Computed values

Compound & Symmetry & System & Functional & Work function φ [eV] \\
\hline
PtPd2Te3Se3 & P3m1 & (11-20) surface, 7.8 Å film & BEEF-vdW & 5.03 \\
MoVC2 (10-10) surface & P-3m1, #164 & film 7.4 angstroms in thickness & HLE17 & 5.27 \\
Ca2AgCu2 (010) surface & C2/c, #15 & film 8.4 angstroms in thickness & r2SCAN+D3(BJ) & 3.11 \\
Hf4AuC2P & P-6m2 & (11-20) surface, 8.3 Å film & GGA-PBEsol & 3.81 \\